Simulation summary

compound	space group	system	functional	mean ε$_{trans}$ [%]
HfWC2	R-3m	-2% uniaxial strain along [1-100]	GGA-PBE	0.494
La$_3$TiAl$_2$O$_9$	P4/mmm, #123	-1% uniaxial strain along [110]	GGA-PBE	0.273
Ni$_4$AlAs$_3$	P$\bar{6}$m2, #187	-0.5% uniaxial strain along [0001]	GGA-PBEsol	0.166
SrIn2P2	P63/mmc	-1.5% uniaxial strain along [0001]	GGA-PBEsol	0.352